DFT results

| Formula | Case | Theory | Remark | Result |
|---|---|---|---|---|
| reaction HMe-amd* → Me-amd* + H* on Ni/Si-terminated NiSi(010) (axes b < a < c) | HMe-amd: N,N'-dimethylacetamidine, Me-amd: N,N'-dimethylacetamidinate | r2SCAN+rVV10//rev-vdW-DF2 | not checked against measurements | reaction energy relative to isolated adsorbed species, without coadsorbate interactions -0.59 eV |
| amorphous Ga-Zn oxide (Ga:Zn = 5:1) | Ga atom (bonded to 5 O at 1.88 to 2.04 Å), defect-free, quenched sample 3 | HSE06 on r2SCAN geometries | such values missed their lab check; a learned potential made the glass | C_Q (e²qQ/h) of ⁷¹Ga -13.1 MHz |
| P substituting for Ni at the Σ7 (321)[-111] symmetric tilt grain boundary in CsCl-type NiAl | 1.09 solute atoms per nm² | PBEsol + Landauer transport | the same calculation in r2SCAN missed its lab check on pure metals' clean boundaries; may not be converged | segregation-induced change in GB specific resistance 0.199 fΩ m²; AR 0.908 fΩ m²; R̄ 48.8 %; Landauer conductance divided by cross-sectional area 0.5369 ×10¹⁵ S/m² |
| a-HfO2 with 6.7 OH per nm², modified by swapping OH for F at 6.7 per nm² | recoil ejection of HfF from the surface, kick along the outward normal to the group HfF as a whole with ligands that it shared with its neighbours, which has 4 Hf-O, 2 Hf-F and 1 F-Hf bonds to the surface and whose Hf lies 3.49 Å below the highest atom, 1.19 nm² cell at 0 K, one trajectory after a recoil of 25.7 eV, the departing fragment being the kicked atoms with any ligands that hung on them, less any that have broken away | r2SCAN molecular dynamics | a learned potential made the glass | fragment magnetic moment from atomic-sphere integration, t = 237.01 fs 0.00 Bohr magnetons; fragment magnetic moment from atomic-sphere integration, t = 269.33 fs 0.00 Bohr magnetons; fragment magnetic moment from atomic-sphere integration, t = 302.95 fs 0.00 Bohr magnetons |